DFT results

Zr4VMo5Ir2 in Amm2 by DFT-PBEsol -> D(E) averaged from about 0.4 eV below to about 0.4 eV above EF 0.820 states/eV per atom, ΔE_mix vs. P63/mmc Zr2V3Ir and P63/mmc Zr2Mo3Ir -9.479 meV per atom